First-principles data

1. m-hafnium oxide, Re_{Hf} center, net magnetization 2 μB (q = -1), 3 μB (q = -2): DD-r2SCAN (remark: one charge is never the lowest (negative U); the spin is unsure) configuration coordinate displacement ΔQ for the -1/-2 transition 13.20 amu^½ Å, maximum atomic displacement between charge states -1 and -2 0.90 angstrom
2. 4H-silicon carbide in P63mc, V_{C}-Cl_{C} pair, C_k–C_k site pair, M(q = +3) = 0 μ_B, M(q = +2) = 1 μ_B, with the q = +3 state metastable: DD-r2SCAN configuration coordinate displacement ΔQ for the +3/+2 transition 1.82 amu^½ Å, maximum atomic displacement between charge states +3 and +2 0.25 angstrom
3. α-gallium nitride, V_{Ga}-Sc_{Ga} pair, net magnetization 2 μB (q = +1), 3 μB (q = 0): HSE06 hybrid DFT (remark: may be a broken-symmetry spin state; the spin is unsure; the pair isn't bound at some charges) configuration coordinate displacement ΔQ for the +1/0 transition 1.60 amu^½ Å, maximum atomic displacement between charge states +1 and 0 0.15 angstrom
4. diamond cubic Si in Fd-3m, W on Si's site, net spin 2 μB at charge 0 and 1 μB at charge -1: r2SCAN meta-GGA (remark: one charge would lose its carrier to a band) configuration coordinate displacement ΔQ for the 0/-1 transition 0.55 amu^½ Å, maximum atomic displacement between charge states 0 and -1 0.03 angstrom
5. InGaZnO4 in P2/m, Co on Ga's site, with its cations ordered, net spin 3 μB at charge +1 and 4 μB at charge 0: HISS (remark: the spin is unsure) configuration coordinate displacement ΔQ for the +1/0 transition 1.95 amu^½ Å, maximum atomic displacement between charge states +1 and 0 0.19 angstrom
6. alpha-quartz silica in P3221, H_{i}-As_{Si} pair, net magnetization 0 μB (q = 0), 1 μB (q = -1): DD-r2SCAN (remark: it has rearranged away from the named sites; one charge is never the lowest (negative U)) configuration coordinate displacement ΔQ for the 0/-1 transition 8.91 amu^½ Å, maximum atomic displacement between charge states 0 and -1 1.10 angstrom
7. alpha-alumina in R-3c, Co_{i} center, spin magnetic moments of 0 and 1 μB in charge states +3 and +2, respectively, metastable in charge state +2: DD-r2SCAN (remark: a lower electronic state was found) configuration coordinate displacement ΔQ for the +3/+2 transition 1.37 amu^½ Å, maximum atomic displacement between charge states +3 and +2 0.14 angstrom
8. β-Si3N4 in P63/m, Ag on Si's site, net spin 4 μB at charge +1 and 3 μB at charge 0: HISS (remark: the spin is unsure) configuration coordinate displacement ΔQ for the +1/0 transition 1.48 amu^½ Å, maximum atomic displacement between charge states +1 and 0 0.10 angstrom